compound & space group & method & heat of formation [eV/atom] & lab value \\
\hline
LiScPtSn & #216 & r2SCAN+rVV10 & -1.00 & - \\
BaPb$_{2}$Cl$_{3}$F$_{3}$ & #189 & HSE06 & -2.31 & - \\
Ho$_{3}$Ru$_{2}$Ge$_{3}$ & #63 & r2SCAN+rVV10 & -0.88 & - \\
Be2TaN3 & P-3m1 & r2SCAN & -1.07 & - \\
Cr3Si-type Ti$_{3}$Pt & - & r2SCAN & -0.70 & - \\
KICl$_{2}$ & #58 & r2SCAN+rVV10 & -1.27 & - \\
NiCuSb & #129 & r2SCAN & -0.09 & - \\
SrGaGe & #156 & r2SCAN & -0.62 & - \\
Cs$_{4}$PbSe$_{3}$ & #8 & PBE & -0.92 & - \\
Na2SrSbH & Pmma & r2SCAN+rVV10 & -0.70 & - \\
CaSn & #63 & r2SCAN+rVV10 & -0.77 & formation enthalpy = -38 kcal/mol (298 K) \\
rock-salt ScS & Fm-3m & PBEsol & -2.01 & formation enthalpy = -413 kJ/mol (NaCl type, 298 K) \\
BiSbF$_{6}$ & #6 & r2SCAN & -2.52 & - \\
ZrRe2 & P63/mmc & r2SCAN & -0.41 & - \\
NaLiCu$_{2}$Te$_{2}$ & #115 & HSE06 & -0.63 & - \\
CaHo$_{3}$Ni$_{4}$B$_{16}$ & #129 & r2SCAN & -0.60 & - \\